1. H2* → 2 H* on silicon-terminated NiSi2(111) precovered with 7.8 chlorine atoms per square nanometre, cell cross-section 1.15 nm^2: harmonic transition-state theory on optB88-vdW//rev-vdW-DF2 (remark: the same calculation in rev-vdW-DF2 missed its lab check on clean surfaces' barriers; a stray imaginary mode, so a lower structure may lie near; DFT didn't follow the whole path) log10 of the forward rate constant in s⁻¹ (200 °C) -1.7, log10 of the forward rate constant in s⁻¹ (300 °C) 0.5, log10 of the forward rate constant in s⁻¹ (400 °C) 2.1, log10 of the backward rate constant in s⁻¹ (300 °C, per site at unit coverages) 7.9, log10 of the reaction probability per collision from the gas (300 °C, if the layer doesn't block it) -10.8
2. cubic gallium monophosphide (space group F-43m, #216), struck Ga lattice atom, primary knock-on atom with 4 bonds to P, initial kinetic energy 11.9 eV, directed along [0.34 0.92 -1], 49° from head-on with a bonded neighbor, aimed 1.0 Å wide of the Ga atom 3.7 Å ahead, one 144-atom simulation at 0 K: r²SCAN molecular dynamics distance of the struck atom from its site (at 6.95 fs) 0.40 Å, distance of the struck atom from its site (at 8.97 fs) 0.51 Å, distance of the struck atom from its site (at 13.13 fs) 0.73 Å, distance of the struck atom from its site (at 17.47 fs) 0.95 Å, distance of the struck atom from its site (at 26.79 fs) 1.39 Å, distance of the struck atom from its site (at 39.83 fs) 1.94 Å
3. amorphous indium-gallium oxide (1:1 In:Ga), In atom (bonded to 6 O; 3.35 Å from the defect) at interstitial H (charge -1; as a hydroxyl; nearest metals Ga at 2.3 Å, Ga at 2.6 Å, In at 2.6 Å, Ga at 2.6 Å and In at 2.7 Å): r²SCAN (remark: not checked against measurements; a learned potential made the glass; metals trap two of the electrons, and in HSE06 such forms are almost never as stable as charge +1; includes a lasting rearrangement of the glass; without the cell's charged background, about 0.2 eV higher per unit of positive charge; with the core hole its sign may differ) initial-state In 1s binding-energy shift (relative to its element's mean in the defect-free film) -0.28 eV, initial-state In 1s binding-energy shift (relative to the same atom without the defect) 0.14 eV
4. amorphous SiO2 with 4.1 OH/nm², band of the bend of OH bonded to Si (mixed with the Si-O stretch of OH bonded to Si; the lower in wavenumber of 2 such; one mode per cell) at the reacting site before the step O-H* + O-Hf(C5H5)(NMe2)2* → (O)2Hf(C5H5)(NMe2)* + HNMe2 (earlier: HfCp(NMe2)3 binds at O-H and loses NMe2 as HNMe2), supercell cross-section 1.5 nm²: r²SCAN+rVV10 (remark: such values missed their lab check in r2SCAN+rVV10; one small patch, and a learned potential made the glass) harmonic wavenumber 1059 cm-1, harmonic wavenumber with D in place of H 792 cm-1
5. decomposition of surface-bound MoO2Br2 to surface-bound MoO2Br and Br on Mo(321) with 7.2 coadsorbed CO per nm², cell cross-section 1.11 nm^2: harmonic transition-state theory on r²SCAN+rVV10//rev-vdW-DF2 (remark: the same calculation in rev-vdW-DF2 missed its lab check on clean surfaces' barriers; the layer rearranges into a higher form than its reference, and a lower one may exist; it may split as it lands; the saddle has no imaginary mode on a rigid slab; may be too fast, as any rise to the separated fragments isn't counted) log10 of the forward rate constant in s⁻¹ (200 °C) 6.9, log10 of the forward rate constant in s⁻¹ (300 °C) 7.9, log10 of the forward rate constant in s⁻¹ (400 °C) 8.6
6. amorphous In-Ga-Zn oxide (In:Ga:Zn = 1:3:2), Ga atom (bonded to 4 O; 3.08 Å from the defect) at an O vacancy holding two H (charge 0; as two H on metals; the missing O was bonded to 2 Ga and 2 Zn; nearest metals Zn at 1.9 Å, Ga at 2.0 Å, Ga at 2.1 Å, Zn at 2.4 Å and Zn at 3.4 Å): r²SCAN (remark: not checked against measurements; a learned potential made the glass; with the core hole its sign may differ) initial-state Ga 1s binding-energy shift (relative to its element's mean in the defect-free film) 0.17 eV, initial-state Ga 1s binding-energy shift (relative to the same atom without the defect) 0.07 eV
7. BaF2 (space group Fm-3m), fluorite-type structure, in tension along [100], other stresses relaxed: RPBE true tensile stress (at 15% tensile strain) 9.77 GPa
8. cubic Sc2O3 (space group Ia-3), vacancy of Sc next to interstitial H, charge -2, C1 symmetry, local vibrational mode: the 2nd highest of 3, a bend or wag of H across its bond to O: r²SCAN harmonic wavenumber 923 cm-1, harmonic wavenumber (¹⁸O in place of ¹⁶O at an O 0.98 Å from the defect's H) 921 cm-1
9. threefold-coordinated Si atom with one dangling bond and three Si neighbours, near the interface between HfO2 and Si(001), 0.6 Å into the Si from interface 1, the upper (001) face of Si against HfO2, total charge 0, reaction: Si-F + H2O → Si-OH + HF: r²SCAN + transition-state theory with a kT/h prefactor (remark: one path at one site in one model; the bonds that change differ from those named; an end point may not be fully relaxed; not checked against measurements) log10 of the zero-point-corrected forward rate per second (at 125 °C) 1.4, log10 of the zero-point-corrected forward rate per second (at 400 °C) 6.3
10. the gas-phase reaction [Ga(SiH3)3]2 → 2 Ga(SiH3)3: PBE0-D3(BJ) (remark: not checked against measurements) reaction entropy at 298 K and 1 bar 198 J/(mol K)
11. a shorted capacitor of wurtzite Ga0.67Sc0.33N (0001) between Al-ended RuAl(001) electrodes, 8 cation planes thick, ordered alloy with zigzag chains of the rarer cation, CsCl-type RuAl strained to fit the film, abrupt single-domain model: RPBE on r²SCAN+rVV10 geometries (remark: not checked against measurements) out-of-plane electric field in the film (negative if it opposes the polarization) -1.2 MV/cm
12. orthorhombic dinickel silicide (space group Pnma, #62), Sc_Ni defect, most stable of the symmetry-inequivalent sites, chemical-potential limits from the pure elements or the onset of spontaneous vacancies, other compounds neglected: PBEsol on r²SCAN geometries (remark: not checked against measurements) solution energy (Ni-rich, Sc from bulk Sc) 0.60 eV, solution energy (Si-rich, Sc from bulk Sc) -0.34 eV
13. amorphous In-Ga-Zn-O (In:Ga:Zn = 2:1:3), Zn atom (bonded to 4 O; 2.65 Å from the defect) at interstitial H (charge +1; as a hydroxyl; nearest metals Zn at 2.4 Å, In at 2.5 Å, Zn at 2.7 Å, In at 2.7 Å and Ga at 3.0 Å): HSE06 on r²SCAN geometries (remark: such values missed their lab check; a learned potential made the glass; includes a lasting rearrangement of the glass) quadrupole coupling C_Q of ⁶⁷Zn 22.6 MHz
14. gas-phase dissociative ionization e⁻ + LaH(OiPr)2 → La(OiPr)2 + H⁺ + 2 e⁻: ωB97M-V//ωB97X-D3(BJ) (remark: not checked against measurements) thermochemical threshold energy at 0 K 16.33 eV
15. Al2O3(1-102) (α phase, clean surface), C atom (bonded to 2 H, O and C) of intact adsorbed EtOH, coverage 0.82 × 10¹⁴ cm⁻²: r²SCAN+rVV10 bond length C-H 1.09 Å, bond length C-O 1.44 Å, bond length C-C 1.51 Å, height above the adsorbate-free surface's top heavy atom 2.5 Å
16. reaction Ru(cymene)(chd)* → Ru(cyclo[C(CH(CH2)(CH3))CHCHC(CH3)CHCH])(chd)* + H* on Ru(10-15), chd: 1,3-cyclohexadiene, cymene: p-cymene: harmonic transition-state theory on r²SCAN+rVV10//rev-vdW-DF2 (remark: the same calculation in rev-vdW-DF2 missed its lab check on barriers; an adsorbate's ring lies on the surface, and has nearly left its metal) log10 of the forward rate constant in s⁻¹ (200 °C) 6.8, log10 of the forward rate constant in s⁻¹ (300 °C) 7.8, log10 of the forward rate constant in s⁻¹ (400 °C) 8.5, log10 of the backward rate constant in s⁻¹ (300 °C, per site at unit coverages) 7.1
17. Si-doped GaSb (F-43m, 5.5×10²⁰ cm⁻³, 3.12% of Sb sites substituted), periodically repeated neutral impurity, at the pure host's r2SCAN+rVV10 lattice constants, SOC not included: TASK on r²SCAN geometries (remark: not checked against measurements) Fermi level below the valence band edge 0.267 eV, Fermi level below the conduction band edge 1.170 eV
18. reaction Mo((CH3)3CN)2(CH3NCH2)(N(CH3)2)* → Mo((CH3)3CN)2(N(CH3)2)* + CH3NCH2* on Si-terminated Mo5Si3(110): optB88-vdW//rev-vdW-DF2 (remark: the same calculation in rev-vdW-DF2 missed its lab check; the barrier may be too low, as DFT didn't follow the whole path) activation barrier from the adsorbed reactant 0.22 eV
19. amorphous In-Ga-Zn oxide (In:Ga:Zn = 3:1:2), Ga atom (bonded to 4 O; 3.96 Å from the defect) at an O vacancy holding one H (charge +1; as H on metal; the missing O was bonded to 1 In and 2 Zn; nearest metals Zn at 1.9 Å, Zn at 2.0 Å, In at 2.1 Å, In at 3.3 Å and Ga at 3.4 Å): r²SCAN (remark: not checked against measurements; a learned potential made the glass; without the cell's charged background, about 0.2 eV higher per unit of positive charge; with the core hole its sign may differ) initial-state Ga 1s binding-energy shift (relative to its element's mean in the defect-free film) 0.22 eV, initial-state Ga 1s binding-energy shift (relative to the same atom without the defect) 0.10 eV
20. Ta(NH2)F5* → Ta(NH2)F4* + F* on the N-terminated ε-TaN(10-11) surface: harmonic transition-state theory on rev-vdW-DF2 (remark: this method missed its lab check on barriers) log10 of the backward rate constant in s⁻¹ (300 °C, per site at unit coverages) -2.0
21. hexagonal Al3Ir (space group P6_3/mmc, #194), substrate-free layer, 1.16 nm thick, parallel to the (0001) plane, 9 atomic layers thick, Al outermost and Al/Ir second on each side, 1.32 Å apart before relaxation, current in the [1-100] direction at 300 K: r²SCAN (remark: not checked against measurements; magnetic here, unlike the bulk, perhaps spuriously) ballistic conductance per width (Fermi level shifted by -0.2 eV) 6.99 G₀/nm, ballistic conductance per width (Fermi level shifted by -0.1 eV) 6.49 G₀/nm, ballistic conductance per width (Fermi level shifted by +0.1 eV) 5.53 G₀/nm, ballistic conductance per width (Fermi level shifted by +0.2 eV) 5.17 G₀/nm
22. perovskite-phase SrZrO3 with 2 gallium substituted for zirconium and 1 oxygen vacancy for every 8 formula units, lowest-energy supercell configuration found, free of stress, orthorhombic Amm2, pseudocubic cell edges a ≤ b ≤ c: PBEsol (remark: not checked against measurements; the cell is polar, so this may be a frozen ferroelectric's response; its symmetry isn't settled; includes local shifts around the defects) ionic polarization from formal charges 1.2 μC/cm²
23. clean (2×2)-reconstructed InP(111)A surface, reaction Si2H6(g) → SiH3* + SiH3* (dissociative adsorption; SiH3 goes to the In atom and SiH3 to the P atom) at two bonded surface atoms (bare In and bare P), periodic surface cell, 1.80 nm²: transition-state theory on ωB97M-V//r²SCAN+rVV10 (remark: r2SCAN+rVV10 missed its lab check on barriers) log10 of the rate of crossing the barrier in s⁻¹ (from the gas at 1 Torr, per free site, 400 °C) -6.8, log10 of the rate of crossing the barrier in s⁻¹ (from the gas at 1 Torr, per free site, 550 °C) -5.2, log10 of the rate of crossing the barrier in s⁻¹ (from the gas at 1 Torr, per free site, 700 °C) -4.1, log10 of the rate constant of crossing the barrier in s⁻¹ (from the adsorbed state, 400 °C) 0.2, log10 of the rate constant of crossing the barrier in s⁻¹ (from the adsorbed state, 550 °C) 2.3, log10 of the rate constant of crossing the barrier in s⁻¹ (from the adsorbed state, 700 °C) 3.8
24. MFM capacitor at 0 V (ferroelectric: tetragonal P4mm PbZr0.5Ti0.5O3 (001), both electrodes: Pd (001)), 16 cation planes thick, ending in (Zr,Ti)O2 below and PbO above, ordered alloy, fcc Pd strained to fit the film, single domain, polarized away from the top interface: r²SCAN+rVV10 (remark: the same calculation in HSE06 missed its lab check; an interface reacted) electron barrier (interface that the polarization points away from) 1.74 eV, electron barrier (interface that the polarization points toward) 0.56 eV, hole barrier (interface that the polarization points away from) 1.07 eV, hole barrier (interface that the polarization points toward) 2.25 eV
25. monoclinic zirconium oxide (space group P2_1/c, #14), Sc_Zr-Y_Zr complex, charge state -1, total spin 1/2, approximate point group C1: DD-PBE0 on HSE06 geometries (remark: this charge is never the stable one) net spin on all the O atoms 1.03 electrons, net spin on all the Sc atoms -0.01 electrons, net spin on all the Y atoms -0.01 electrons, net spin on all the Zr atoms -0.02 electrons
26. an extra P atom in amorphous Ru80P20, relaxed from the largest voids, mean over sites: PBEsol on r²SCAN geometries (remark: the same calculation in r2SCAN missed its lab check; a learned potential made the glass; some hops don't start from their lowest state; other atoms move most in some hops; single hops understate the barrier to diffusion) barrier of the easiest single hop 0.71 eV
27. amorphous In-Zn oxide (In:Zn = 5:1), O atom (bonded to 2 In and 1 Zn; 3.80 Å from the defect) at interstitial H (charge -1; as a hydroxyl; nearest metals Zn at 2.3 Å, Zn at 2.6 Å, In at 2.7 Å, In at 2.7 Å and In at 3.0 Å): HSE06 on r²SCAN geometries (remark: such values missed their lab check; a learned potential made the glass; it may ionize in a larger cell; metals trap two of the electrons, and in HSE06 such forms are almost never as stable as charge +1; includes a lasting rearrangement of the glass) quadrupole coupling C_Q of ¹⁷O 3.44 MHz
28. amorphous indium-zinc oxide (2:1 In:Zn), O atom (bonded to 2 In and 1 Zn; 2.69 Å from the defect) at an O vacancy holding two H (charge 0; as two H on metals; the missing O was bonded to 1 In and 2 Zn; nearest metals Zn at 2.0 Å, In at 2.1 Å, Zn at 2.3 Å, In at 3.4 Å and In at 3.4 Å): r²SCAN (remark: not checked against measurements; a learned potential made the glass; with the core hole its sign may differ) initial-state O 1s binding-energy shift (relative to its element's mean in the defect-free film) -0.51 eV, initial-state O 1s binding-energy shift (relative to the same atom without the defect) -0.12 eV
29. solid Bi(C8H18PS2)3 (C8H18PS2 has SMILES CC(C)CP(=S)([S-])CC(C)C), molecular crystal, sp. gr. P21/c, Z(primitive) = 4: r²SCAN-D4//rev-vdW-DF2 (remark: the same calculation in rev-vdW-DF2 missed its lab check on differences between like compounds) static sublimation energy (no vibrations) 172.8 kJ/mol, sublimation enthalpy at 298 K (estimated as the static energy minus 2RT) 167.8 kJ/mol, D4 dispersion part of the static sublimation energy 125.2 kJ/mol
30. a 3-atom Pd cluster on monolayer 1T-PtSe2, lowest form found, unreacted with the surface: r²SCAN+rVV10 (remark: this method missed its lab check; a much lower form may have been missed; rests on an intact structure that is metastable against reacting with the surface; this method wrongly makes the bulk metal magnetic; the heaped form may be barely stable, or a saddle) energy per atom relative to the bulk metal 1.48 eV
31. tetragonal germanium oxide, As_Ge-As_Ge complex, charge +1, spin 1/2, about C2v symmetry, nucleus: Ge with 6 O at 1.86 to 1.91 Å, 3.44 Å from the atom with the most spin, mean of 2 alike: HSE06 (remark: this charge is never the stable one; the isotropic part lacks core polarization) isotropic ⁷³Ge hyperfine coupling a -17.2 MHz, axial ⁷³Ge hyperfine coupling b (A∥ = a + 2b) -0.31 MHz
32. Rh (space group Fm-3m), cleavage through a sheet of Ca on Rh sites in the (111) plane, 4.0 Ca per nm² or 1 per 4 primitive cells of the plane, neutral cell, cut between atomic planes 2.19 Å apart: PBEsol on rescaled r²SCAN geometries (remark: not checked against measurements; may be of another magnetic state) change in the rigid work of separation per Ca atom (from the pure crystal's) -0.90 eV, peak traction (in rigid separation, estimated at r2SCAN's peak opening) 31.4 GPa, relative change in the peak traction (from the pure crystal's, estimated at r2SCAN's peak opening) -17.1 %